Computed values

## reaction H2* → 2 H* on Mo/N-terminated β-Mo2N(001)
r²SCAN+rVV10//rev-vdW-DF2 results
remark: the same calculation in rev-vdW-DF2 missed its lab check
activation barrier relative to the adsorbed reactant: 0.15 eV
apparent activation energy relative to the gas-phase reactant: -0.54 eV

## the reaction CH3NH2* → CH3NH* + H* on Si-terminated PtSi(011) (axes b < a < c)
RPBE//rev-vdW-DF2 results
activation barrier relative to the adsorbed reactant: 0.92 eV
apparent activation energy relative to the gas-phase reactant: 0.02 eV

## the reaction ring-C6* → chain-C6* on Ir(111), chain-C6: a chain of bare carbon atoms, ring-C6: a ring of bare carbon atoms
rev-vdW-DF2 results
remark: this method missed its lab check
activation barrier relative to the adsorbed reactant: 1.45 eV

## the reaction MoO2(CH3)I* → MoO2I* + CH3* on Mo(110)
r²SCAN+rVV10//rev-vdW-DF2 results
remark: the same calculation in rev-vdW-DF2 missed its lab check; the barrier may be too low, as DFT didn't follow the whole path
activation barrier relative to the adsorbed reactant: 0.32 eV

## reaction cyclo[CH2CH2CHCHCH]* → CpH* + H* on Al-terminated γ-TiAl(110)
rev-vdW-DF2 results
remark: this method missed its lab check
activation barrier relative to the adsorbed reactant: 0.89 eV

## surface reaction SiI$_{3}$N(C(CH$_{3}$)(NCH$_{3}$))(CH$_{3}$)(ads) → Me-amd(ads) + SiI$_{3}$(ads) on NiSi$_{2}$(111) (Si termination), Me-amd: N,N'-dimethylacetamidinate
RPBE//rev-vdW-DF2 results
remark: a lower, chelated state may have been missed; only an estimate, as no saddle converged; the reactant is unbound in this method, so this means little
activation barrier relative to the adsorbed reactant: 0.06 eV

## decomposition of chemisorbed or physisorbed CH$_{3}$CH(CH$_{3}$)NC(CH$_{3}$)N to surface-bound CH$_{3}$CH(CH$_{2}$)NC(CH$_{3}$)N and H on Al/Co-terminated CoAl(110)
optB88-vdW//rev-vdW-DF2 results
remark: the same calculation in rev-vdW-DF2 missed its lab check
activation barrier relative to the adsorbed reactant: 0.72 eV

## reaction Ru(EtCp)(dmpd)* → Ru(CH3C(CH)CHC(CH2)CH3)(EtCp)* + H* on Ru(0001) precovered with 0.6 (EtCp) per nm², 1.59 nm² cell, dmpd: 2,4-dimethylpentadienyl
RPBE//rev-vdW-DF2 results
remark: the reactant is unbound in this method, so this means little
activation barrier relative to the adsorbed reactant: 1.34 eV